First-principles data

[DFT (r2SCAN)] orthorhombic Ti2Bi2O7(100) slab [No. 46]: surface energy = 0.76 J/m²